Simulation summary

The (11-20) surface plane of FeCN2 (P63/mmc) (slab thickness = 4.6 Å) was studied in GGA-PBEsol (remark: not the ground state), where its density of states within about 0.2 eV of the Fermi level equals 0.449 states/eV per atom, its spin polarisation near the Fermi level equals -27.11 % and its largest spin moment on one atom equals 3.018 μB.

Within GGA-PBEsol, the (1 0 0) surface plane of Sr-Ag-Al compound SrAg2Al2 (I4/mmm) (slab thickness = 8.7 Å) (remark: doubtful) is found to have a density of states within about 0.2 eV of the Fermi level of 0.638 states/eV per atom.

Within DFT-LDA, the (11-20) surface plane of Sc-Ag-Cu-Al compound Sc4Ag2CuAl (R-3m) (slab thickness = 11.8 Å) is found to have a density of states within about 0.2 eV of the Fermi level of 1.008 states/eV per atom.

Within GGA-PBEsol, the (11-20) surface plane of La-Au-Ag-Al compound LaAu2AgAl2 (P-3m1) (slab thickness = 11.0 Å) is found to have a density of states within about 0.2 eV of the Fermi level of 0.501 states/eV per atom.

The (0 1 0) surface plane of BaAgF6 (barium silver fluoride) (C2/m) (slab thickness = 11.5 Å) was studied in DFT-LDA, where its density of states within about 0.2 eV of the Fermi level equals 0.494 states/eV per atom.

Within GGA-PBEsol, the (1 1 0) surface plane of Hf-Mo-Ru compound Hf2MoRu (P4/mmm) (slab thickness = 4.6 Å) is found to have a density of states within about 0.2 eV of the Fermi level of 1.060 states/eV per atom.

Within r2SCAN meta-GGA, the (1 1 0) surface plane of Au-Ag-Zn compound AuAg4Zn4 (I4/mmm) (slab thickness = 6.2 Å) is found to have a density of states within about 0.2 eV of the Fermi level of 0.341 states/eV per atom.

Within N12, the Rh-Co compound RhCo3 (P4/mmm) is found to have a density of states within about 0.2 eV of the Fermi level of 1.421 states/eV per atom, a mean Fermi velocity of 2.723 10⁵ m/s, a spin polarisation near the Fermi level of -37.13 % and a largest spin moment on one atom of 1.632 μB.

Within GGA-PBEsol, a (110) film of Au-Ag compound AuAg4 (t_film ≈ 9 Å, surface ∥ parent {210}_cubic, outermost Ag → Cu) (remark: doubtful) is found to have a density of states within about 0.2 eV of the Fermi level of 0.326 states/eV per atom.

Within GGA-PBEsol, CuGe (copper germanide) (P63/mmc) is found to have a density of states within about 0.2 eV of the Fermi level of 0.340 states/eV per atom and a mean Fermi velocity of 10.81 10⁵ m/s.

Within rev-vdW-DF2, the (110) surface of CaLa2Zn (P4mm) (5.2 Å film) is found to have a density of states within about 0.2 eV of the Fermi level of 1.361 states/eV per atom.

Within r2SCAN meta-GGA, the (10-11) surface of Mo3N2 (R-3c) (8.3 Å film) is found to have a density of states within about 0.2 eV of the Fermi level of 0.640 states/eV per atom.